[r²SCAN] tungsten osmium sulfide (W3OsS4) (space group No. 2): E_f = -0.24 eV/atom
[GAM] Mg-Ag-In-Hg compound Mg4Ag6InHg (space group No. 10): E_f = -0.05 eV/atom
[PET-OMat-S (machine-learned potential)] InSn (space group I41/amd): E_f = 0.00 eV/atom
[HSE06] magnesium copper arsenide (MgCuAs) (space group No. 186) (remark: doubtful: it includes the strain energy of another functional's geometry): E_f = -0.45 eV/atom
[GAM] Ag7In3 (space group C2/m): E_f = -0.05 eV/atom
[HSE06] Pb5S3SeTe (space group No. 44) (remark: doubtful: it includes the strain energy of another functional's geometry): E_f = -0.53 eV/atom
[HSE06] Zr-Nb-Au compound Zr2NbAu (space group No. 123) (remark: doubtful: it includes the strain energy of another functional's geometry): E_f = -0.26 eV/atom
[PET-OMat-S+D3(BJ) (machine-learned potential)] InSiS3 (space group No. 12): E_f = -0.65 eV/atom